Simulation summary

Formula, Case, Functional, Remark, "qB(reacting C, TS) from Bader charge analysis [e]"
clean (0001) facet of Ru, "reaction Ru(tmm)(CO)3 → Ru(tmm)(CO)2* + CO* (Ru(tmm)(CO)3 = tricarbonyl(trimethylenemethane)ruthenium) at a full inhibitor layer of phenol (bound by phenol → C6H5O* + ½ H2; 2.5 per nm²), supercell area of 1.57 nm²", r2SCAN+rVV10, "the inhibitors move aside, over an unknown barrier", 0.61